At the PBEsol level, CaSiN2 (space group I-42d) shows a bulk modulus K of 143 GPa.
At the r²SCAN level, BaCoGa₆ (space group P4/mmm, No. 123) shows an electronic density of states near the Fermi level (within about 0.2 eV) of 0.433 states/eV per atom.
At the SevenNet-0 (machine-learned potential) level, La₂AgAs₂O (space group C2/m, No. 12) (remark: doubtful: it relaxed to a cell whose proportions differ from the given one's by over 8%) shows a VRH shear modulus G of 24.17 GPa, an isotropic Young's modulus in the Voigt–Reuss–Hill (VRH) scheme of 64.51 GPa, a VRH Poisson's ratio of 0.335, a longitudinal wave speed c_L in a polycrystal of 3.844 km/s, a transverse acoustic velocity v_T in polycrystalline form of 1.915 km/s and a θ_D from elastic constants of 224.4 K.
According to r²SCAN, PbSrSTe (space group R3m, No. 160) has a harmonic average of the effective mass of holes over crystal directions of 0.562 m₀, a VRH shear modulus G of 24.37 GPa, an isotropic Young's modulus in the Voigt–Reuss–Hill (VRH) scheme of 61.61 GPa, a C11 of 73.43 GPa and a C12 of 26.12 GPa.
According to HSE06, Cu3FeSe2S2 (space group Cmm2) has a formation enthalpy of -0.30 eV atom⁻¹.
According to PBEsol, Eu₂SnSeTe₂ (space group Immm, No. 71) has a magnetization M of 2.32 μ_B/atom.
According to SevenNet-l3i5 (machine-learned potential), LuGaAl2O6 (space group P4/mmm) has a V/N of 9.8 A^3/atom.
At the PBEsol level, Cs₂KSnOF₅ (space group I4mm, No. 107) shows a lowest zone-center optical phonon frequency (negative if imaginary) of 30.42 cm^-1.